DFT results

[rVV10] Ru2Al3 in I4/mmm, Co substituting for Ru, 1 in 10: near-Fermi-level density of states (DOS, window half-width ≈ 0.4 eV) = 0.301 states/eV per atom
[r2SCAN+SOC] Pt4CuSe8 in R-3m (remark: doubtful: the k-mesh, or the interpolation on it, may be too coarse): near-Fermi-level density of states (DOS, window half-width ≈ 0.4 eV) = 0.260 states/eV per atom
[TASK] BaAg3Te3 (barium silver telluride) in R-3, I dopant on a Te site (I_Te), on 1 of 12 sublattice sites: near-Fermi-level density of states (DOS, window half-width ≈ 0.4 eV) = 0.480 states/eV per atom
[PBEsol] LaTa2Ir2 in I4/mmm, neutral Ir-on-Ta antisite, 25-atom cell: near-Fermi-level density of states (DOS, window half-width ≈ 0.4 eV) = 0.692 states/eV per atom
[r2SCAN-L] Al4Ag3CuPt2Rh2Ti4 in I-42m: near-Fermi-level density of states (DOS, window half-width ≈ 0.4 eV) = 0.589 states/eV per atom
[r2SCAN+D3(BJ)] NbW2MoS8 (niobium tungsten molybdenum sulfide) in Pm: near-Fermi-level density of states (DOS, window half-width ≈ 0.4 eV) = 0.265 states/eV per atom
[PBEsol] A15 Cr3Ge, Fe dopant on a Ge site (Fe_Ge), on 1 of 8 sublattice sites: near-Fermi-level density of states (DOS, window half-width ≈ 0.4 eV) = 0.808 states/eV per atom, spin polarization P close to the Fermi level = -3.14 %, total spin magnetic moment of the cell = 2.087 μ_B, max. atomic spin moment m_s = 1.490 μ_B
[HISS] InCa3NSb2 in Immm, Te dopant on a Sb site (Te_Sb), on 1 of 10 sublattice sites: near-Fermi-level density of states (DOS, window half-width ≈ 0.4 eV) = 0.086 states/eV per atom
[BEEF-vdW] intermetallic Ba3Pt4Sn4 in I-43m, Sb dopant on a Sn site (Sb_Sn), doped with 12.5% antimony: near-Fermi-level density of states (DOS, window half-width ≈ 0.4 eV) = 0.603 states/eV per atom
[N12] Ti5Te4 in I4/m: near-Fermi-level density of states (DOS, window half-width ≈ 0.4 eV) = 0.819 states/eV per atom
[r2SCAN] Mg6In2N in Fm-3m, neutral In-on-N antisite, 72-atom cell: near-Fermi-level density of states (DOS, window half-width ≈ 0.4 eV) = 0.369 states/eV per atom
[r2SCAN-L] rock-salt TiC in Fm-3m: near-Fermi-level density of states (DOS, window half-width ≈ 0.4 eV) = 0.139 states/eV per atom
[LDA] ZrCr6Ge6 (zirconium chromium germanide) in P6/mmm, neutral Ge vacancy (V_Ge) (site 1 of 3), 39-atom supercell: near-Fermi-level density of states (DOS, window half-width ≈ 0.4 eV) = 0.854 states/eV per atom
[HSE06] Y2BiTe (yttrium bismuth telluride) in R-3m, neutral interstitial O (O_i), 28-atom supercell: near-Fermi-level density of states (DOS, window half-width ≈ 0.4 eV) = 0.298 states/eV per atom
[optB88-vdW] Mo2RuAl5 in P4/mmm: near-Fermi-level density of states (DOS, window half-width ≈ 0.4 eV) = 0.723 states/eV per atom
[PBEsol] PtNi2Si3 (platinum nickel silicide) in R3m: near-Fermi-level density of states (DOS, window half-width ≈ 0.4 eV) = 0.414 states/eV per atom
[r2SCAN] intermetallic Ta13Mo3 in Amm2, neutral interstitial He (He_i), 32-atom supercell: near-Fermi-level density of states (DOS, window half-width ≈ 0.4 eV) = 0.975 states/eV per atom
[HSE06] ZrMoSi4C6 in Pmm2, Nb substituting for Zr, 1 in 4: near-Fermi-level density of states (DOS, window half-width ≈ 0.4 eV) = 0.136 states/eV per atom
[r2SCAN] BaAu8Cu4 in C2/m, Ag substituting for Au (14-fold site), 1 in 16: near-Fermi-level density of states (DOS, window half-width ≈ 0.4 eV) = 0.242 states/eV per atom
[LAK] C15 Co2Ti, Cd dopant on a Ti site (Cd_Ti), on 1 of 8 sublattice sites: near-Fermi-level density of states (DOS, window half-width ≈ 0.4 eV) = 1.308 states/eV per atom
[PBEsol] CsCl-type InPd, Pt dopant on a Pd site (Pt_Pd), on 1 of 16 sublattice sites: near-Fermi-level density of states (DOS, window half-width ≈ 0.4 eV) = 0.345 states/eV per atom
[r2SCAN+D3(BJ)] intermetallic Nb6RhAu in Pm-3, neutral Rh-on-Au antisite defect (Rh_Au), 32-atom supercell: near-Fermi-level density of states (DOS, window half-width ≈ 0.4 eV) = 0.953 states/eV per atom
[r2SCAN] BaScP2O8 in P-3m1, neutral O vacancy (3-fold site), 36-atom cell: near-Fermi-level density of states (DOS, window half-width ≈ 0.4 eV) = 0.541 states/eV per atom
[PBEsol] ThIrSi3 in I4mm, under -2% of biaxial strain in the (001) plane (on the ordered crystal's own axes): near-Fermi-level density of states (DOS, window half-width ≈ 0.4 eV) = 0.397 states/eV per atom
[HISS] intermetallic Be12Nb17V in P4/m: near-Fermi-level density of states (DOS, window half-width ≈ 0.4 eV) = 0.737 states/eV per atom
[HSEsol+SOC] alpha-Nb2C in Pnma, W dopant on a Nb site (W_Nb) (site 2 of 2), on 1 of 16 sublattice sites: near-Fermi-level density of states (DOS, window half-width ≈ 0.4 eV) = 0.226 states/eV per atom
[r2SCAN+SOC] intermetallic La3Pd8Cu in Cm, neutral La vacancy (V_La) (next to 4 La and 12 Pd), 36-atom supercell: near-Fermi-level density of states (DOS, window half-width ≈ 0.4 eV) = 0.465 states/eV per atom
[r2SCAN+rVV10] intermetallic CrCuAl2 in P4/mmm, neutral Cu-on-Al antisite defect (Cu_Al), 32-atom supercell: near-Fermi-level density of states (DOS, window half-width ≈ 0.4 eV) = 0.467 states/eV per atom, spin polarization P close to the Fermi level = 15.25 %, total spin magnetic moment of the cell = 20.77 μ_B, max. atomic spin moment m_s = 2.765 μ_B
[HSE06] intermetallic MoAl in Fd-3m, Zn dopant on an Al site (Zn_Al), on 1 of 16 sublattice sites: near-Fermi-level density of states (DOS, window half-width ≈ 0.4 eV) = 0.306 states/eV per atom
[r2SCAN+D3(BJ)] Mg2Pt3Ga2 in R-3m, In substituting for Ga, 1 in 14: near-Fermi-level density of states (DOS, window half-width ≈ 0.4 eV) = 0.223 states/eV per atom
[PBEsol] intermetallic Ti2Ni in Fd-3m, Ir dopant on a Ni site (Ir_Ni), on 1 of 8 sublattice sites: near-Fermi-level density of states (DOS, window half-width ≈ 0.4 eV) = 1.403 states/eV per atom
[r2SCAN+SOC] La2Pd3AgGe4 (lanthanum palladium silver germanide) in P-4m2: near-Fermi-level density of states (DOS, window half-width ≈ 0.4 eV) = 0.457 states/eV per atom